DFT results

Crystal	Symmetry	Case	Method	Remark	Result
4H-SiC	P63mc	Zr on C's site, 4H polytype, quasi-cubic (k) C site, charge +2, Zr relaxed off the site, no free-carrier scattering, 1e20 defects/cm³, averaged over directions	HSE06 (partly with r2SCAN force constants) + T-matrix and Boltzmann transport	the same calculation in r2SCAN missed its lab check on dopants that give free carriers; the defect's scattering is probably a little low; from a small supercell, whose images affect the defect strongly	lattice thermal conductivity at 300 K with defect scattering from force-constant changes only 173 W/(m K)
amorphous In-Zn-O with In:Zn = 1:2	-	Zn atom (bonded to 4 O at 1.97 to 2.04 Å) (the lower in coupling of 2 such), defect-free, melt-quenched sample 2	HSE06 on r2SCAN geometries	such values missed their lab check; a learned potential made the glass	⁶⁷Zn NQCC (C_Q) -10.9 MHz
ruthenium aluminide	Pm-3m	suspended (111)-oriented film, 1.12 nm in thickness,, 13 atomic layers, Al-terminated on both sides, ordered Cl adlayer of 6.5 atoms/nm² on the top surface, T = 300 K, transport along [10-1]	r2SCAN meta-GGA	not checked against measurements	width-normalised Sharvin conductance GSh/W 11.1 G₀/nm; Sharvin conductance per unit area 0.769 ×10¹⁵ S/m²; (G_bal/A)/(G_bal/A)_bulk 0.565; conductivity ratio σ/σ_bulk assuming equal, constant relaxation times 0.290; ballistic conductance normalized to the clean-film value in the same crystallographic direction 1.03
RhAl (CsCl prototype), Σ3 (112)[1-10] symmetric tilt grain boundary, Cu on Rh site	-	Γ = 1/0.87 atoms/nm²	r2SCAN meta-GGA	not checked against measurements	Rice-Wang ΔW_sep per solute, most favorable free-surface site on either side of the fracture (< 0 embrittling) -0.50 eV; ΔW_sep per unit area with the solute on its preferred fracture surface, at the most stable site -0.09 J/m2; surface binding energy of the solute with respect to a substitutional site in bulk RhAl, most stable site on either fracture surface, negative for binding -1.25 eV
gaseous GaH2(OMe)	-	name: dihydrido(methoxo)gallium	ωB97M-V without VV10//ωB97X-D3(BJ)	-	dipole moment μ 1.17 D
freestanding Hf0.5Zr0.5O2 membrane with (111) faces and 5 cation layers, derived from the polar oIII polymorph (Pca2_1)	-	[001] polar axis, Hf and Zr on alternating atomic planes, NH3 adsorbed on both surfaces at 3 per 45 Å² each	r2SCAN+rVV10	not checked against measurements; includes the effect of the field from its faces' net charge	slab energy in excess of the bulk crystal and free NH3 at 0 K, divided by the total area of both surfaces 0.500 J/m2; E_rel w.r.t. monoclinic P21/c bulk and NH3(g) at 0 K 180.4 meV per cation; reaction energy per NH3 taken up by the bare film (negative if exothermic) -1.097 eV
unsupported (110) nanosheet comprising 8 cationic layers of m-ZrO2 (P21/c)	-	3 × (O → NH) per face per cell, cell area 39 Å²	r2SCAN+rVV10	not checked against measurements; sensitive to the arrangement of H	abs. face-to-face vacuum-level offset 0.00 eV; ΔIP vs. bare film (bulk VBM reference, mean of both surfaces) -0.66 eV
β-silicon nitride	-	antisite N on the Si sublattice (NSi), charge 0, spin 1/2, about C1 symmetry, nucleus: N with 3 N at 1.41 to 1.44 Å, part of the defect and with the most spin	HSE06 hybrid DFT	-	¹⁴N HFC principal value Aii (lowest in magnitude) 87.5 MHz; intermediate-magnitude principal value of the ¹⁴N hyperfine tensor 88.0 MHz; ¹⁴N HFC tensor principal value of greatest magnitude 176 MHz; core polarisation term of the ¹⁴N isotropic HFCC -28.9 MHz
fluorinated (-111) facet of m-HfO2 carrying 18.3 F per nm²	-	one impact of a neutral 15 eV Ar atom, incident along the normal, aimed at a point 0.1 Å from the middle of the widest gap between the top atoms, on a line that passes 1.73 Å from F 1.0 Å above the top and 1.85 Å from F 0.3 Å above the top, slab at 0 K	r2SCAN molecular dynamics	the total energy wasn't well conserved; one trajectory, not a mean	E_kin of the remaining atoms at the final time step (168 fs) 4.51 eV; net potential energy gained by the end of the 168 fs simulation 4.70 eV; energy transferred to the surrounding solid, modelled by damping, over the full 168 fs trajectory 0.86 eV
amorphous In-Ga-Zn-O (In:Ga:Zn = 1:3:2)	-	Ga atom (bonded to 4 O; 3.39 Å from the defect) at interstitial H (charge -1; as H on metal; nearest metals Zn at 1.7 Å, Zn at 1.7 Å, Zn at 2.4 Å, Zn at 3.1 Å and In at 3.1 Å)	LAK on r2SCAN geometries	such values missed their lab check; a learned potential made the glass; usually not the lowest form at this charge; the sign means little, as η is near 1	⁷¹Ga quadrupole coupling constant (C_Q) 11.0 MHz
MnCl2 (bulk)	R-3m	etch reaction MnCl2(s) + 2 Hacac(g) → Mn(acac)2(g) + 2 HCl(g)	RPBE//r2SCAN+rVV10	only r2SCAN+rVV10 has a lab check's verdict	ΔE_overall per atom removed 1.09 eV
Lu3Ni2Ge3	Cmcm	r²SCAN geometry, a < b < c setting	r2SCAN+SOC + Boltzmann transport with a constant mean free path	not checked against measurements	orbital MR (B ⊥ I, Bλ = 100 T nm, three-axis average) 2.6 %; orbital MR (B ⊥ I, Bλ = 1000 T nm, three-axis average) 78 %; orbital LMR at B × MFP = 100 T nm (mean of three axes) 0.32 %; orbital LMR at B × MFP = 1000 T nm (mean of three axes) 6.2 %
bare ruthenium(0001)	-	RuO4 adsorbed on a full inhibitor layer of isopropanol (bound by iPrOH → C3H7O* + ½ H2; 3.8 per nm²), less one molecule per cell,, 1.57 nm² supercell, gas pressure 10 Pa	transition-state theory on optB88-vdW//r2SCAN+rVV10	not checked against measurements; with estimated vibrations	log10 of the equilibrium site occupancy (fraction of sites) by the intact molecule at 250 °C, neglecting reactions 0.0
Si4O5N2/Si(001)	-	Si dangling bond (backed by three Si, a model of the Pb1 centre) near the interface, at a depth of 1.1 Å in the Si from interface 2	r2SCAN meta-GGA	one site in one model; the same calculation in HSE06 failed its lab check	disproportionation energy U_eff for 2 D^q → D^(q+1) + D^(q−1), q = 0 1.02 eV
bare Cu(111)	-	surface Cu atom (bonded to 9 Cu, and to Cl of the adsorbate; level with the adsorbate-free surface's top heavy atom; one of 4 alike) beside reacted SiMeCl3 (split into CH3Cl2Si (on Cu) and Cl (on Cu)), coverage 1.14 per nm²	r2SCAN on r2SCAN+rVV10 geometries	other products may be lower	ground-state q_Bader(Cu) 0.14 e; Bader charge of Cu with the core hole (hole charge included) 0.63 e
gas-phase CBr3I fragmenting into CBr3 and atomic iodine	-	-	B2GP-PLYP-D3(BJ)//ωB97X-D3(BJ)	not checked against measurements	bond dissociation energy at 0 K 1.69 eV